## adsorbed iodine atom on an iridium (111) surface already bearing 3.1 acetylacetonate groups per square nanometer, 1.61 nm² cell, acac: acetylacetonate
RPBE//rev-vdW-DF2 results
remark: the same calculation in rev-vdW-DF2 missed its lab check on clean surfaces; the layer has a lower arrangement that the search missed; the search may have missed a lower arrangement of the layer
adsorption energy (negative values indicate binding): -1.29 eV

## MoOCl3 adsorbed on Mo(110) with an Cl precoverage of 8.0 nm⁻², slab area 1.12 × 10⁻¹⁴ cm² per cell
rev-vdW-DF2 results
remark: this method missed its lab check on clean surfaces; the layer rearranges into a higher form than its reference, and a lower one may exist
adsorption energy (negative values indicate binding): -1.01 eV

## N2/Ru(0001) precovered with hfac at a density of 1.3 nm⁻², 1.59 nm² cell, hfac: hexafluoroacetylacetonate
rev-vdW-DF2 results
remark: this method missed its lab check on clean surfaces
adsorption energy (negative values indicate binding): -0.79 eV

## SiMe3Cl adsorbed on GaAs(110), with one OH on each top Ga and one H on each top As, coverage 0.74 per nm², intact
rev-vdW-DF2//r2SCAN+rVV10 results
remark: not checked against measurements; the surface is metastable, as it has a lower form; at best metastable, as a reacted form is lower in r2SCAN+rVV10
E_ads (negative for stable adsorption): -0.45 eV

## CH3CH(CH3)NCHCH3 surface species on NiSi(010) with Ni and Si in the outermost layer (axis lengths b < a < c)
r2SCAN+rVV10//rev-vdW-DF2 results
remark: the same calculation in rev-vdW-DF2 missed its lab check
adsorption energy (negative values indicate binding): -2.57 eV
formation energy taking CH4(g), NH3(g) and H2(g) as reference states: 2.55 eV

## MoO2Cl2 adsorbed on GaN(10-10) with one OH on each top Ga and one H on each top N, not dissociated, surface concentration 1.01E14 cm-2
HSE06-D3//r2SCAN+rVV10 results
remark: not checked against measurements
E_ads (negative for stable adsorption): -1.78 eV

## GaMe3 adsorbed on bare amorphous Al2O3, not dissociated, surface concentration 0.90E14 cm-2
r2SCAN+rVV10 results
remark: not checked against measurements; partly dissociated, with a bond stretched by over 18%; one small patch, and a learned potential made the glass; at best metastable, as a reacted form is lower in r2SCAN+rVV10
E_ads (negative for stable adsorption): -1.92 eV

## Rh(acac)(cod) adsorbed on Rh(111) precovered with 5.1 O per nm², 1.57 nm² cell, acac: acetylacetonate, cod: 1,5-cyclooctadiene
RPBE//rev-vdW-DF2 results
remark: the same calculation in rev-vdW-DF2 missed its lab check on clean surfaces
adsorption energy (negative values indicate binding): 1.62 eV
adsorption energy relative to that on the clean surface (positive = destabilized): 1.11 eV

## SF6 adsorbed on the hydroxylated monoclinic HfO2 (001) surface (7.6 bridging OH/nm²), not dissociated, surface concentration 0.95E14 cm-2
r2SCAN+rVV10 results
remark: not checked against measurements
E_ads (negative for stable adsorption): -0.37 eV

## Si(OEt)4 adsorbed on hydroxylated wurtzite ZnO(0001), with 5.6 bridging OH per nm², not dissociated, surface concentration 0.92E14 cm-2
ωB97M-V//r2SCAN+rVV10 results
remark: not checked against measurements; the slab has an unscreened polarization field; a bond of the surface opens
E_ads (negative for stable adsorption): -2.13 eV

## SiH3CH3 adsorbed on Si-terminated CoSi2(111) precovered with 9.9 Cl per nm², 1.12 nm² cell
RPBE//rev-vdW-DF2 results
remark: the same calculation in rev-vdW-DF2 missed its lab check on clean surfaces; the surface itself rearranges; the layer has a lower arrangement that the search missed; may include a further rebuilding of the surface
adsorption energy (negative values indicate binding): 0.11 eV
adsorption energy relative to that on the clean surface (positive = destabilized): -0.02 eV

## SiMe3(NHSiMe3) adsorbed on Ge(100)-(2×1), with one OH and one H on each dimer, and every OH on the same side of the row, coverage 0.78 per nm², intact
RPBE-D3//r2SCAN+rVV10 results
remark: not checked against measurements
E_ads (negative for stable adsorption): -0.86 eV